Q: What does r2SCAN give for Ba₂Pt₄InSn [P-3m1]?
A: The per-atom electron population of the occupied In(5p) states is 2.3, the centre of gravity of the occupied In 5p states with respect to the Fermi energy is -3.20 eV, the per-atom electron population of the occupied Sn(5s) states is 1.5, the centre of gravity of the occupied Sn 5s states with respect to the Fermi energy is -8.10 eV, the per-atom electron population of the occupied Sn(5p) states is 3.0 and the centre of gravity of the occupied Sn 5p states with respect to the Fermi energy is -3.41 eV.

Q: What does r2SCAN+rVV10 give for C₇H₈AgN₃O₄ [P-1]?
A: The per-atom electron population of the occupied Ag(4d) states is 9.8, the occupied Ag 4d band center relative to the valence band maximum is -2.05 eV, the per-atom electron population of the occupied C(2p) states is 2.6, the occupied C 2p band center relative to the valence band maximum is -5.74 eV, the per-atom electron population of the occupied O(2p) states is 4.6 and the occupied O 2p band center relative to the valence band maximum is -4.00 eV.

Q: What does r2SCAN give for La₂Ir₂Zn₃ [C2/m]?
A: The per-atom electron population of the occupied Zn(3d) states is 9.9 and the centre of gravity of the occupied Zn 3d states with respect to the Fermi energy is -7.27 eV.

Task: estimate the r2SCAN result for Sc₄Au₃Ga [R-3m].
Answer: per-atom electron population of the occupied Sc(3d) states 1.9, centre of gravity of the occupied Sc 3d states with respect to the Fermi energy -2.36 eV, per-atom electron population of the occupied Au(5d) states 9.6, centre of gravity of the occupied Au 5d states with respect to the Fermi energy -5.28 eV, per-atom electron population of the occupied Ga(4s) states 1.3 and centre of gravity of the occupied Ga 4s states with respect to the Fermi energy -6.55 eV

Task: estimate the r2SCAN result for TiW [P2₁/m].
Answer: per-atom electron population of the occupied Ti(3d) states 2.9, centre of gravity of the occupied Ti 3d states with respect to the Fermi energy -1.38 eV, per-atom electron population of the occupied W(5d) states 5.1 and centre of gravity of the occupied W 5d states with respect to the Fermi energy -2.16 eV

Q: What does r2SCAN+rVV10 give for SrSnSb [Cmcm]?
A: The per-atom electron population of the occupied Sn(5s) states is 1.6, the centre of gravity of the occupied Sn 5s states with respect to the Fermi energy is -7.60 eV, the per-atom electron population of the occupied Sn(5p) states is 2.6, the per-atom electron population of the occupied Sb(5s) states is 1.7, the centre of gravity of the occupied Sb 5s states with respect to the Fermi energy is -9.77 eV and the per-atom electron population of the occupied Sb(5p) states is 4.2.

Q: What does r2SCAN give for Nb6MnIn [Pm-3]?
A: The per-atom electron population of the occupied In(5p) states is 2.4 and the centre of gravity of the occupied In 5p states with respect to the Fermi energy is -2.76 eV.

Task: estimate the r2SCAN result for SmCo₂Ge₂ [I4/mmm].
Answer: per-atom electron population of the occupied Sm(5d) states 2.3, centre of gravity of the occupied Sm 5d states with respect to the Fermi energy -2.71 eV, per-atom electron population of the occupied Co(3d) states 7.9, centre of gravity of the occupied Co 3d states with respect to the Fermi energy -1.92 eV, per-atom electron population of the occupied Ge(4s) states 1.4 and centre of gravity of the occupied Ge 4s states with respect to the Fermi energy -9.30 eV

Q: What does r2SCAN give for Ti₄Ni₄Si₇ [I4/mmm]?
A: The per-atom electron population of the occupied Ti(3d) states is 3.1, the centre of gravity of the occupied Ti 3d states with respect to the Fermi energy is -2.04 eV, the per-atom electron population of the occupied Ni(3d) states is 8.9, the centre of gravity of the occupied Ni 3d states with respect to the Fermi energy is -3.04 eV, the per-atom electron population of the occupied Si(3p) states is 3.0 and the centre of gravity of the occupied Si 3p states with respect to the Fermi energy is -4.37 eV.

Task: estimate the r2SCAN result for AgIn₅Sn [C2/c].
Answer: per-atom electron population of the occupied Sn(5s) states 1.5, centre of gravity of the occupied Sn 5s states with respect to the Fermi energy -6.69 eV, per-atom electron population of the occupied Sn(5p) states 2.4 and centre of gravity of the occupied Sn 5p states with respect to the Fermi energy -3.28 eV

Q: What does r2SCAN give for ZrNb₃Zn₈ [P3m1]?
A: The per-atom electron population of the occupied Zr(4d) states is 3.6, the centre of gravity of the occupied Zr 4d states with respect to the Fermi energy is -1.67 eV, the per-atom electron population of the occupied Nb(4d) states is 4.8, the centre of gravity of the occupied Nb 4d states with respect to the Fermi energy is -1.44 eV, the per-atom electron population of the occupied Zn(3d) states is 9.9 and the centre of gravity of the occupied Zn 3d states with respect to the Fermi energy is -7.32 eV.

Task: estimate the r2SCAN result for Ca₇SnGe₂N₂ [Cmmm].
Answer: per-atom electron population of the occupied Sn(5s) states 1.7, centre of gravity of the occupied Sn 5s states with respect to the Fermi energy -6.56 eV, per-atom electron population of the occupied Sn(5p) states 4.4, centre of gravity of the occupied Sn 5p states with respect to the Fermi energy -0.99 eV, per-atom electron population of the occupied Ge(4s) states 1.7 and centre of gravity of the occupied Ge 4s states with respect to the Fermi energy -8.04 eV

Q: What does r2SCAN give for Lu2Ni3Si5 [Ibam]?
A: The per-atom electron population of the occupied Si(3p) states is 2.9 and the centre of gravity of the occupied Si 3p states with respect to the Fermi energy is -4.57 eV.

Q: What does r2SCAN give for Er₂Au₂Sn [P4₂/mnm]?
A: The per-atom electron population of the occupied Sn(5p) states is 3.0 and the centre of gravity of the occupied Sn 5p states with respect to the Fermi energy is -2.84 eV.

Task: estimate the r2SCAN+U result for NiFe(PO₄)₂ [P2₁/m].
Answer: per-atom electron population of the occupied O(2p) states 5.0 and occupied O 2p band center relative to the valence band maximum -3.08 eV

Task: estimate the r2SCAN result for Sr₂CuIn₈ [P4/mmm].
Answer: per-atom electron population of the occupied Cu(3d) states 9.7, centre of gravity of the occupied Cu 3d states with respect to the Fermi energy -3.36 eV, per-atom electron population of the occupied In(5s) states 1.3, centre of gravity of the occupied In 5s states with respect to the Fermi energy -5.13 eV, per-atom electron population of the occupied In(5p) states 2.1 and centre of gravity of the occupied In 5p states with respect to the Fermi energy -2.66 eV

Q: What does r2SCAN+rVV10 give for InGeSe₃ [P-31m]?
A: The per-atom electron population of the occupied Se(4p) states is 4.4 and the occupied Se 4p band center relative to the valence band maximum is -2.29 eV.

Q: What does r2SCAN give for Sc₄Zn₂In₅ [P2/m]?
A: The per-atom electron population of the occupied In(5p) states is 2.4 and the centre of gravity of the occupied In 5p states with respect to the Fermi energy is -2.72 eV.

Task: estimate the r2SCAN result for Sc₈GaAl₂ [Immm].
Answer: per-atom electron population of the occupied Sc(3d) states 1.9, centre of gravity of the occupied Sc 3d states with respect to the Fermi energy -1.12 eV, per-atom electron population of the occupied Ga(4s) states 1.3, centre of gravity of the occupied Ga 4s states with respect to the Fermi energy -6.42 eV, per-atom electron population of the occupied Ga(4p) states 2.9 and centre of gravity of the occupied Ga 4p states with respect to the Fermi energy -1.91 eV

Q: What does r2SCAN give for Fe2Ni [P-3m1]?
A: The per-atom electron population of the occupied Fe(3d) states is 6.7, the centre of gravity of the occupied Fe 3d states with respect to the Fermi energy is -2.79 eV, the per-atom electron population of the occupied Ni(3d) states is 8.7 and the centre of gravity of the occupied Ni 3d states with respect to the Fermi energy is -2.79 eV.

Q: What does r2SCAN+rVV10 give for Cs₂MnSnSe₄ [Fddd]?
A: The per-atom electron population of the occupied Cs(5p) states is 6.0, the occupied Cs 5p band center relative to the valence band maximum is -8.16 eV, the per-atom electron population of the occupied Mn(3d) states is 5.3, the occupied Mn 3d band center relative to the valence band maximum is -2.40 eV, the per-atom electron population of the occupied Sn(5s) states is 1.2 and the occupied Sn 5s band center relative to the valence band maximum is -8.01 eV.

Q: What does r2SCAN give for TiVCrMn [P4mm]?
A: The per-atom electron population of the occupied Ti(3d) states is 2.9, the centre of gravity of the occupied Ti 3d states with respect to the Fermi energy is -1.63 eV, the per-atom electron population of the occupied V(3d) states is 3.9, the centre of gravity of the occupied V 3d states with respect to the Fermi energy is -1.70 eV, the per-atom electron population of the occupied Cr(3d) states is 5.2 and the centre of gravity of the occupied Cr 3d states with respect to the Fermi energy is -1.72 eV.

Task: estimate the r2SCAN+rVV10 result for K₂LiScBr₆ [Fm-3m].
Answer: per-atom electron population of the occupied K(3p) states 6.0, occupied K 3p band center relative to the valence band maximum -12.52 eV, per-atom electron population of the occupied Sc(3d) states 1.6, per-atom electron population of the occupied Br(4p) states 5.6 and occupied Br 4p band center relative to the valence band maximum -1.54 eV

Q: What does r2SCAN give for LaCo₂Ga [R-3m]?
A: The per-atom electron population of the occupied Ga(4s) states is 1.2, the centre of gravity of the occupied Ga 4s states with respect to the Fermi energy is -7.22 eV, the per-atom electron population of the occupied Ga(4p) states is 2.7 and the centre of gravity of the occupied Ga 4p states with respect to the Fermi energy is -2.75 eV.

Task: estimate the r2SCAN+rVV10 result for K₂ZnBr₄ (potassium tetrabromozincate) [P2₁].
Answer: per-atom electron population of the occupied K(3p) states 6.0, occupied K 3p band center relative to the valence band maximum -11.95 eV, per-atom electron population of the occupied Zn(3d) states 10, occupied Zn 3d band center relative to the valence band maximum -5.31 eV, per-atom electron population of the occupied Br(4p) states 5.7 and occupied Br 4p band center relative to the valence band maximum -1.15 eV

Q: What does r2SCAN give for Ti₄CoBi₂ [I4/mcm]?
A: The per-atom electron population of the occupied Ti(3d) states is 2.9, the centre of gravity of the occupied Ti 3d states with respect to the Fermi energy is -1.57 eV, the per-atom electron population of the occupied Co(3d) states is 7.8, the centre of gravity of the occupied Co 3d states with respect to the Fermi energy is -2.34 eV, the per-atom electron population of the occupied Bi(6s) states is 1.7 and the centre of gravity of the occupied Bi 6s states with respect to the Fermi energy is -11.33 eV.

Q: What does r2SCAN give for ScZnGaSi [Pmmm]?
A: The per-atom electron population of the occupied Sc(3d) states is 2.3, the centre of gravity of the occupied Sc 3d states with respect to the Fermi energy is -2.50 eV, the per-atom electron population of the occupied Zn(3d) states is 9.9, the centre of gravity of the occupied Zn 3d states with respect to the Fermi energy is -7.87 eV, the per-atom electron population of the occupied Ga(4s) states is 1.3 and the centre of gravity of the occupied Ga 4s states with respect to the Fermi energy is -6.81 eV.

Task: estimate the r2SCAN+U result for CrSi₄O₁₀ [P-1].
Answer: per-atom electron population of the occupied Cr(3d) states 3.9, occupied Cr 3d band center relative to the valence band maximum -3.39 eV, per-atom electron population of the occupied Si(3p) states 0.9, occupied Si 3p band center relative to the valence band maximum -5.52 eV, per-atom electron population of the occupied O(2p) states 5.1 and occupied O 2p band center relative to the valence band maximum -3.73 eV

Q: What does r2SCAN give for PdTeO₄ [P2₁/c]?
A: The per-atom electron population of the occupied O(2p) states is 4.9 and the occupied O 2p band center relative to the valence band maximum is -4.31 eV.

Task: estimate the r2SCAN result for Ni₁₂AgSb₃ [P4/mmm].
Answer: per-atom electron population of the occupied Sb(5p) states 3.5 and centre of gravity of the occupied Sb 5p states with respect to the Fermi energy -5.44 eV

Task: estimate the r2SCAN result for ScRhZn₂ [I4/mmm].
Answer: per-atom electron population of the occupied Sc(3d) states 2.1, centre of gravity of the occupied Sc 3d states with respect to the Fermi energy -2.77 eV, per-atom electron population of the occupied Rh(4d) states 8.6, centre of gravity of the occupied Rh 4d states with respect to the Fermi energy -2.79 eV, per-atom electron population of the occupied Zn(3d) states 9.9 and centre of gravity of the occupied Zn 3d states with respect to the Fermi energy -7.74 eV

Task: estimate the r2SCAN result for Mg₆GaGe₂ [Immm].
Answer: per-atom electron population of the occupied Ge(4p) states 4.5 and centre of gravity of the occupied Ge 4p states with respect to the Fermi energy -2.22 eV